Calculated properties

r²SCAN+rVV10 predicts that Ca3SbP (C2/m) has an average electron effective mass of 1.00 mₑ.
r2SCAN predicts that TaMnCoGa (F4̄3m) has an average electron effective mass of 1.70 mₑ.
r²SCAN+rVV10 predicts that C₅H₅AgO₄ (C2/c) has an average electron effective mass of 2.80 mₑ.
r²SCAN+U predicts that Mg₃₀CrVO₃₂ (P4/mmm) has an average electron effective mass of 2.70 mₑ.